Simulation summary

RbBiS₂ (R-3m) by r²SCAN+rVV10 -> shear elastic modulus 25 GPa, modulus of elasticity 63 GPa